RPA, on RPBE's structures gives the (0001) 1T-nickel ditelluride surface (sites: 1) a hydrogen adsorption energy in the random phase approximation of 0.63 eV, a nitrogen adsorption energy in the random phase approximation of 2.72 eV and a ΔΔE_ads(H − N) at the RPA level of -2.09 eV.
RPA, on RPBE's structures predicts that the (111) surface of MnCo7 (space group Fm-3m) (sites: 1) has a hydrogen adsorption energy in the random phase approximation of -0.30 eV, a nitrogen adsorption energy in the random phase approximation of 0.49 eV and a ΔΔE_ads(H − N) at the RPA level of -0.79 eV.